We ran PET-OMat-S (machine-learned potential) on a sheet of TaO2 and found that its lowest zone-center optical phonon frequency (negative if imaginary) is 310.4 cm-1. When rutile GeO2 [P42/mnm] (-3% biaxial strain in the (001) plane) is calculated with RPBE, the hole effective mass mh* harmonically averaged over directions is 1.320 m0, the strain energy per atom is 16.20 meV/atom and the mean in-plane stress (negative in compression) is -9.028 GPa.